Calculated properties

- thiogallate-type cadmium aluminum selenide: r2SCAN+rVV10 and r2SCAN elastic constant C11 59.2 GPa, elastic constant C12 26.8 GPa, elastic constant C13 35.2 GPa, elastic constant C33 56.9 GPa, elastic constant C44 32.3 GPa, elastic constant C66 27.1 GPa